formula & system & theory & remark & shortest Al–O bond [Å] & distance from Al to its farthest bonded O neighbor [Å] & length of the Al-O bond to the adsorbed species [Å] \\
\hline
Al₂O₃ (amorphous, 7.2 surface OH per nm²) & surface Al atom (bonded to 5 O, and to O of the adsorbate; 1.9 Å below the adsorbate-free surface's top heavy atom) beside intact adsorbed SiMe3(OEt), coverage 0.90 per nm² & r2SCAN+rVV10 & one small patch, and a learned potential made the glass; the surface is metastable, as it has a lower form & 1.83 & 2.17 & 1.99 \\